According to PET-OMAD-S (machine-learned potential), the (001) surface plane of InBaSb in Pnma, orthorhombic (9.9 Å film) has a γ_surf of 0.45 J/m².